DFT results

Formula & Symmetry & System & Theory & Result & experimental value \\
\hline
galena (PbS) & Fm-3m & (110) surface, 4.3 Å film & PW91 & conduction band minimum below the vacuum level 3.1 eV & PbS (Fm-3m): electron affinity = 4.6 eV (300 K) \\
N$_{5}$Nb$_{3}$PTa$_{3}$ & C2, #5 & - & PET-OMat-S (machine-learned potential) & isotropic aggregate V$_{S}$ 3.958 km s⁻¹; Θ$_{D}$ (elastic) 573.1 K & - \\